Simulation summary

| Crystal | Symmetry | Case | Functional | Remark | Result |
|---|---|---|---|---|---|
| CoCl2(10-14) with one added CoCl2 unit | - | reaction Co(C2H5)* + Cl* → CoCl(C2H5)(g) at the added Co atom (originally bonded to 4 Cl), 1.49 nm² cell | rev-vdW-DF2//r²SCAN+rVV10 | not checked against measurements; another spin state is close in energy; its electronic state is in doubt | desorption energy of the volatile etch product 2.17 eV |
| indium zinc oxide (amorphous, 1 In per 5 Zn) | - | O atom (bonded to 2 In and 3 Zn; 3.66 Å from the defect) at interstitial H (charge -1; as a hydroxyl; nearest metals Zn at 2.5 Å, Zn at 2.5 Å, Zn at 2.6 Å, Zn at 2.7 Å and In at 2.9 Å) | HSE06 on r²SCAN geometries | such values missed their lab check; a learned potential made the glass; it may ionize in a larger cell; metals trap two of the electrons, and in HSE06 such forms are almost never as stable as charge +1; includes a lasting rearrangement of the glass | NQCC C_Q for ¹⁷O -0.97 MHz |
| reaction Zr(CH3)Cp2Cl* → ZrCp2Cl* + CH3* on Al-terminated D023-ZrAl3(110) | - | - | harmonic transition-state theory on RPBE//rev-vdW-DF2 | only an estimate, as no saddle converged | log₁₀ of the forward rate constant k_f (s⁻¹) at 200 °C 6.7; log₁₀ of the forward rate constant k_f (s⁻¹) at 300 °C 7.7; log₁₀ of the forward rate constant k_f (s⁻¹) at 400 °C 8.4; log10 of the backward rate constant in site⁻¹ s⁻¹ at 300 °C and unit coverages 3.4 |
| AlI* on Al/Cu-terminated η2-CuAl(001), Miller indices in the b < c < a setting | - | - | detailed balance with unit sticking on rev-vdW-DF2 | this method missed its lab check on binding energies | log10 of the desorption rate constant in s⁻¹ at 200 °C -5.6; log10 of the desorption rate constant in s⁻¹ at 300 °C -1.9; log10 of the desorption rate constant in s⁻¹ at 400 °C 0.7 |
| α-cristobalite SiO2(101) at 4.9 Si-CH3 groups/nm² | - | etch step (*O)3Si(CH3) + HF(g) + HF(g) → (*O)2SiF(CH3) + *OH + HF(g) (HF breaking the Si-O back bond, with a second HF as the proton's relay), 1.63 nm² cell | RPBE//r²SCAN+rVV10 | r2SCAN+rVV10 missed its lab check on barriers; a higher saddle may lie on the way; the saddle covers only a later part of the step; the saddle covers only part of the step | reverse barrier from the adsorbed products 0.00 eV |
| tetragonal lead(II) titanate | P4mm, No. 99 | Ca_Ti center | DFT-HSE06 | a further charge may be stable | most positive stable charge 0.00 e; lowest stable charge state -2 e |
| the reaction NH* → H* + N* on Al/Co-terminated CoAl(110) precovered with 6.6 Al(CH3) per nm² | - | 0.91 nm² cell | rev-vdW-DF2 | this method missed its lab check on clean surfaces' barriers; the barrier may be too high, as the path starts above the reactants' lowest state; the layer rearranges into a higher form than its reference, and a lower one may exist | E_a,rev (from separately adsorbed products) 1.50 eV; transition-state destabilization relative to the clean surface, both energies referenced to the gas (positive = less stable) 1.09 eV |
| α-Al2O3(0001), clean to start with, with oxygen replaced by 2 chlorine atoms at 2.9 per nm² | - | recoil ejection of Cl from the surface, kick along the outward normal to the Cl atom, which has 2 Cl-Al bonds to the surface and lies 0.24 Å below the highest atom, 1.37 nm² cell at 0 K, one trajectory after a recoil of 7.816 eV | r²SCAN molecular dynamics | the fragment may still share charge with the slab where its flight was stopped | spin moment inside the atomic spheres of the chlorine at 8.36 fs 0.00 μ_B; spin moment inside the atomic spheres of the chlorine at 17.72 fs 0.00 μ_B; spin moment inside the atomic spheres of the chlorine at 26.6 fs 0.00 μ_B; spin moment inside the atomic spheres of the chlorine at 38.8 fs 0.00 μ_B; spin moment inside the atomic spheres of the chlorine at 52.81 fs 0.22 μ_B; spin moment inside the atomic spheres of the chlorine at 65.7 fs 0.20 μ_B |
| Zn2SiO4 glass | - | reaction Si-O + NH3 → Si-NH2 + H-O of one molecule with one Si-O bond, at one 1.64 Å bond picked as typical, with the attacked Si bonded to 4 O, and the leaving O to 1 Si and 2 Zn at angles of 121° and 125° to the bond | rev-vdW-DF2 on r²SCAN+rVV10 geometries | barely checked against measurements; a learned potential made the glass; other bonds change too; probably about 0.2 eV too low, to judge by coupled cluster on molecules; the search is unsure in glasses with a metal; the highest of 2 saddles; includes the molecule's move from another atom, where it may react more easily; a higher saddle may lie on the way | barrier height from the molecule's lowest-energy configuration adjacent to the bond 1.37 eV |
| a shorted capacitor of polar (Pca21) ZrO2 (111) between Ru(0001) electrodes | - | 6 cation planes thick, hcp Ru strained to fit the film, abrupt single-domain model, polarization counted from cubic fluorite, with 1/2 O removed for each outermost cation at its top interface, polarized toward the top interface | PBEsol on r²SCAN+rVV10 geometries | the same calculation in HSE06 missed its lab check | E_C − E_F at the interface that the polarisation points away from 1.32 eV; Schottky barrier for electrons Φ_Bn (P toward the contact) 1.20 eV; p-type SBH (polarization away from the interface) 2.50 eV; depth of the valence-band maximum below the electrode Fermi level (P toward the interface) 2.62 eV |
| wurtzite GaN | P63mc | Ca on Ga's site next to Zn on Ga's site, in its lowest form at each charge | DFT-r2SCAN | the pair may not be bound; its two charges lie on unlike sites or axes; not checked against measurements | (1-/2-) charge transition level above the VBM 0.99 eV; pressure derivative of the (-1/-2) level position above the valence-band maximum 7 meV/GPa; pressure coefficient of E_C − ε(-1/-2) 28 meV/GPa |
| amorphous In-Ga oxide (In:Ga = 2:1) | - | O atom (of a hydroxyl; neighbours In at 2.10 Å (which has 6 O), In at 2.12 Å (6 O); H at 0.982 Å; 0.98 Å from the defect) at interstitial H (charge +1; as a hydroxyl; nearest metals In at 2.5 Å, In at 2.5 Å, In at 2.6 Å, In at 2.9 Å and Ga at 3.0 Å) | LAK with a full core hole on r²SCAN geometries | such values missed their lab check; a learned potential made the glass | O K-edge XANES onset shift (same atom, with defect minus without) 1.45 eV; shift in the center of gravity of the O K-edge absorption relative to the same atom without the defect 0.75 eV |